Simulation summary

Formula & Case & Method & Remark & Absolute vacuum-level difference between the two surfaces [eV] \\
\hline
a free-standing (110) film of 8 cation layers cut from polar orthorhombic (Pca21) ZrO2 & polar axis c, with 5 H2O taken up on each face per 37 Å² cell & PBEsol on r2SCAN+rVV10 geometries & not checked against measurements; some molecules are loosely bound and turn easily; sensitive to the arrangement of H & 0.00 \\
Pca2_1 HfO$_2$ (110) slab in vacuum (8 cation layers) & polar axis: c, adsorbed HCl: 3 per face, cell area: 36 Å² & r2SCAN on r2SCAN+rVV10 geometries & not checked against measurements; some molecules are loosely bound and turn easily; sensitive to the arrangement of H & 0.18 \\
unsupported 8-cation-layer Hf$_{0.5}$Zr$_{0.5}$O$_2$ ($\bar{1}$01) slab cleaved from the monoclinic P21/c phase & ordering: alternating Hf/Zr planes, surface substitution: O → NH, 1 per face per cell, cell area: 35 Å² & PBEsol on r2SCAN+rVV10 geometries & not checked against measurements; sensitive to the arrangement of H & 0.01 \\